Simulation summary

BEEF-vdW predicts that a (112̄0)-oriented BaCa₂Zn₂Ga₂ surface in R3̄m, rhombohedral (11.4 Å film) (remark: doubtful: it includes the strain energy of another functional's geometry) has a specific surface energy of 0.7 J m-2. DFT (PBEsol) predicts that the point defect Ta_Ge in A15 Nb₃Ge (1 in 8) has a DOS near E_F (about ±0.4 eV) of 0.954 states/eV per atom. HISS gives a (110)-oriented Co₃Al₂Si surface in P4/mmm, tetragonal (3.9 Å film) (remark: doubtful: it includes the strain energy of another functional's geometry) a specific surface energy of 1.4 J m-2. HSE06 hybrid DFT gives a (101)-oriented La₅Ag₄Cu surface in P4/mmm, tetragonal (7.2 Å film) (remark: doubtful: it includes the strain energy of another functional's geometry) a specific surface energy of 0.9 J m-2. DFT (PBEsol) predicts that a (112̄0)-oriented Pb₂SnSTe₂ surface in P3m1, trigonal (4.4 Å film) has a conduction band minimum below the vacuum level of 3.5 eV. mBEEF gives a (010)-oriented Cr₂CoC surface in Pnma, orthorhombic (9.7 Å film) (remark: doubtful) a magnetic moment per atom of 0.3 μ_B/atom. HSE06 hybrid DFT predicts that a neutral Br vacancy (site 2 of 2) in CsK2Br3 in Immm (30-atom cell) has a calculated max. energy gap near E_F of 4.372 eV, a calculated HOMO-LUMO gap of 0.352 eV, a total spin magnetic moment of the cell of 1 μ_B and a largest single-site spin moment (m_max) of 0.024 μ_B. r2SCAN meta-GGA gives In₄NP₂As in Cm, monoclinic a minimum atomic pair distance r_min of 2.179 Å. PET-OMat-S (machine-learned potential) predicts that a (100)-oriented SrAu₂ZnGa surface in I4̄m2, tetragonal (6.4 Å film) has a specific surface energy of 0.7 J m-2. optB86b-vdW gives the point defect Ni_Si in fluorite-type CoSi₂ in Fm3̄m, cubic (1 in 32) a DOS near E_F (about ±0.4 eV) of 0.409 states/eV per atom. HSE12s gives a (100)-oriented CaCu₂GeSe₄ surface in I4̄2m, tetragonal (15.2 Å film) a calculated E_g (direct) of 2.016 eV. HSE06 hybrid DFT gives the neutral point defect Va_Nb (site 4 of 5) in TiNb₁₄Al in P4/mmm, tetragonal (32-atom cell, from the pure elements) (remark: doubtful: it includes the strain energy of another functional's geometry) a ΔE_f of 2.0 eV.